compound; system; theory; remark; mixing enthalpy ΔH_mix with respect to SnGeSe2 and PbGeSe2 in the same 2D structure [meV/atom]
SnPb2Ge3Se6; free-standing 2D crystal; PBE+SOC; doubtful: it includes the strain energy of another functional's geometry; -0.241
Sn2PbGe3Se6; sheet; PBEsol; -; -0.090